Calculated properties

hydroxylated monoclinic ZrO2(-111), with 2.3 terminal OH, 2.3 bridging OH and 2.3 H2O per nm², etch step *Zr + *OH + HCl(g) → *Zr-Cl + H2O(g) (HCl turning OH into H2O), 1.33 nm² cell by RPBE//r2SCAN+rVV10 (remark: not checked against measurements) → reaction energy (from the separated reactants to the separated products) -0.46 eV, reaction energy (from the separated reactants to the separated products, at the best site found) -0.41 eV, reaction energy (from the separated reactants to the adsorbed products, before desorption) -0.85 eV, desorption energy of the gaseous product 0.40 eV
the reaction Ta(NH3)Br* → Ta(HBr)(NH2)* on N-terminated ε-TaN(10-11) by rev-vdW-DF2 (remark: this method puts whole depositions too far uphill) → reaction energy (each species adsorbed separately) 1.46 eV